Calculations on As substituting for S in MgIn2S4 (space group I41/amd) (1 in 16) with PBEsol (remark: doubtful) yield a total magnetic moment per cell of 0.223 μ_B and a largest on-site spin moment of 0.047 μ_B. With LDA, we obtain for a two-dimensional crystal of gamma-InSe (2 layers) a cleavage energy of 0.17 J/m2.